the reaction CH2C(C)C(C)CH* → CH2CC* + CHCC* on Ru(10-11) | rev-vdW-DF2 (remark: not checked against measurements) | reaction energy (each species adsorbed separately) -0.16 eV
amorphous Al2O3 (7.2 OH per nm²) with Ru(tmm)(CO)3 chemisorbed as O-Ru(CO)3(tmm·H)* via H transfer from O-H* to the tmm ligand, reaction Ru(CO)3(tmm·H)* + H2 → Ru(CO)2(tmm·H)(H2)* + CO, 1.11 nm² supercell | HSE06-D3(BJ)//r²SCAN+rVV10 (remark: not checked against measurements; one patch of a glass that a learned potential made; the precursor's own reaction is doubtful; the slab has a lower form) | reaction energy (from the separated reactants to the adsorbed products) 0.77 eV | reaction energy (from the separated reactants to the separated products) 1.01 eV | desorption energy of the gaseous product 0.23 eV
reaction Al(CH3CH(CH2)CH3)I* → Al(CH3CH(CH2)CH3)* + I* on Al-terminated θ-CuAl2(001) | r²SCAN+rVV10//rev-vdW-DF2 (remark: this method puts whole depositions too far uphill) | reaction energy (each species adsorbed separately) 0.02 eV
Al–I bond cleavage in Al(N(CH3)2)I2* to give Al(N(CH3)2)I* and I* on the Al-terminated γ-TiAl(110) surface | rev-vdW-DF2 (remark: this method puts whole depositions too far uphill) | reaction energy (each species adsorbed separately) -0.01 eV
the reaction Al(CH3)Cl* → AlCl* + CH3* on Al-terminated RuAl(100) | r²SCAN+rVV10//rev-vdW-DF2 (remark: this method puts whole depositions too far uphill) | reaction energy (each species adsorbed separately) 0.73 eV
the reaction COOH* → CO2* + H* on N-terminated ε-TaN(10-11) | r²SCAN+rVV10//rev-vdW-DF2 (remark: not checked against measurements) | reaction energy (each species adsorbed separately) -1.20 eV
surface reaction Al(CH3)(ads) + H(ads) → Al(ads) + CH4(ads) on Rh(111) | r²SCAN+rVV10//rev-vdW-DF2 (remark: this method puts whole depositions too far uphill; the slab's lower magnetic state isn't used) | reaction energy (each species adsorbed separately) 0.74 eV
the reaction Ir(CH2CHCH2)2(CH2CHCH)* → Ir(CH2CHCH2)2* + CH2CHCH* on Ir(211) | rev-vdW-DF2 (remark: this method puts whole depositions too far uphill) | reaction energy (each species adsorbed separately) -0.72 eV
reaction WO2Cl2* + SiH3* → WO2Cl* + SiH3Cl* on the Si-terminated tetragonal WSi2(112) surface | optB88-vdW//rev-vdW-DF2 (remark: this method puts whole depositions too far uphill) | reaction energy (each species adsorbed separately) 0.49 eV
hydroxylated monoclinic ZrO2(-111) with 4.5 bridging OH/nm², reaction OH* + MeSO3H → O3SMe* + H2O (surface group's replacement), 1.33 nm² surface cell | r²SCAN+rVV10 (remark: not checked against measurements; the product isn't quite the equation's) | reaction energy (from the separated reactants to the separated products) -1.76 eV | reaction energy (from the separated reactants to the adsorbed products, before desorption) -1.98 eV | desorption energy of the gaseous product 0.22 eV
transfer of one fluorine atom from adsorbed Mo(NH3)F4 to the Mo/N-terminated β-Mo2N(001) surface to leave adsorbed Mo(NH3)F3 | RPBE//rev-vdW-DF2 (remark: this method puts whole depositions too far uphill) | reaction energy (each species adsorbed separately) 0.24 eV
the reaction HCOOH* → HCO* + OH* on Mo(111) | rev-vdW-DF2 (remark: not checked against measurements) | reaction energy (each species adsorbed separately) -0.77 eV
the reaction CNH2* → CNH* + H* on Si-terminated HfSi(210) (axes b < c < a) | rev-vdW-DF2 (remark: not checked against measurements) | reaction energy (each species adsorbed separately) 0.16 eV
H-capped germanium (100)-(2×1) surface, one H on each atom of the dimers, reaction GeCl4 → GeCl3* + Cl*, 1.28 nm² supercell | optB88-vdW//r²SCAN+rVV10 (remark: not checked against measurements) | reaction energy (from the separated reactants to the adsorbed products) -0.95 eV
reaction SiHF2(a) → SiF2(a) + H(a) on PtSi(011), Si termination, b < a < c axis convention | RPBE//rev-vdW-DF2 (remark: not checked against measurements) | reaction energy (each species adsorbed separately) -0.22 eV
acetylacetonate-loss step Al(C5H7O2)I2* → AlI2* + C5H7O2* on NiAl(110) (mixed Al/Ni termination), acac: acetylacetonate | optB88-vdW//rev-vdW-DF2 (remark: this method puts whole depositions too far uphill) | reaction energy (each species adsorbed separately) 0.17 eV
reaction SiCl2N(C(CH3)(NCH3))(CH3)* → Me-amd* + SiCl2* on Ni/Si-terminated NiSi(010) (axes b < a < c), Me-amd: N,N'-dimethylacetamidinate | optB88-vdW//rev-vdW-DF2 (remark: not checked against measurements) | reaction energy (each species adsorbed separately) -0.56 eV
reaction Rh(Cp)* → Rh(cyclo[CCHCHCHCH])* + H* on Si-terminated MnP-type RhSi(011) (axes b < a < c) | RPBE//rev-vdW-DF2 (remark: this method puts whole depositions too far uphill) | reaction energy (each species adsorbed separately) 0.83 eV
dissociation of adsorbed NH into adsorbed H and N on Si-terminated hexagonal MoSi2(10-11) | RPBE//rev-vdW-DF2 (remark: not checked against measurements) | reaction energy (each species adsorbed separately) 0.58 eV
*AlH(CH3)2Br + *ScBr2 → *AlH(CH3)Br + *Sc(CH3)Br2 on the mixed Al/Sc-terminated Al3Sc(111) surface | r²SCAN+rVV10//rev-vdW-DF2 (remark: this method puts whole depositions too far uphill) | reaction energy (each species adsorbed separately) -0.18 eV
Si(111) terminated with one H per outermost Si atom, etch step (*Si)SiH2Cl → *SiH + SiHCl(g) (SiHCl leaving), 1.15 nm² surface cell | RPBE//r²SCAN+rVV10 (remark: r2SCAN+rVV10 missed its lab check on desorption) | reaction energy (to the separated products) 1.81 eV
F-covered Nb(110) (7.3 F atoms per nm² on the terrace), etch step *NbF3 + *F → NbF4(g) (the Nb is an adatom, and takes F from the terrace), 1.23 nm² surface cell | rev-vdW-DF2//r²SCAN+rVV10 (remark: not checked against measurements; the open-shell product is less sure) | reaction energy (to the separated products) 2.86 eV | desorption energy of the gaseous product 2.92 eV | desorption energy of the gaseous product (from its lowest adsorbed form found) 3.21 eV
β-Si3N4(0001) with 6.0 NH2 and 6.0 NH per nm², reaction N-H* + N-Hf(NH2)3* → (N)2Hf(NH2)2* + NH3 (condensation; following N-H* + HfCl4 → N-HfCl3* + HCl and then N-HfCl3* + NH3 → N-HfCl2(NH2)* + HCl and then N-HfCl2(NH2)* + NH3 → N-HfCl(NH2)2* + HCl and then N-HfCl(NH2)2* + NH3 → N-Hf(NH2)3* + HCl; the grafted Hf is bonded to one N and two NH2 of the surface), 1.50 nm² cell | ωB97M-V//r²SCAN+rVV10 (remark: not checked against measurements) | reaction energy (to the separated products) -0.04 eV | reaction energy (to the separated products, at the best site found) -0.11 eV | reaction energy (to the adsorbed products, before desorption) -0.41 eV | desorption energy of the gaseous product 0.37 eV
AlCl3F* → AlCl3* + F* on the Al-terminated Al3Ta(110) surface | RPBE//rev-vdW-DF2 (remark: this method puts whole depositions too far uphill) | reaction energy (each species adsorbed separately) 0.01 eV